Simulation summary

formula, case, method, remark, ⁷⁵As nuclear quadrupole coupling constant [MHz], Voronoi spin population of the atom [electrons]
GaAs (gallium(III) arsenide), "W substituting for Ga, charge 0, spin 1/2, about D2d symmetry, nucleus: As with 4 Ga at 2.45 to 2.46 Å, 4.7 Å from the atom with the most spin, mean of 4 alike", r²SCAN on HSE06 geometries, the ground state is unsure, -3.29, 0.000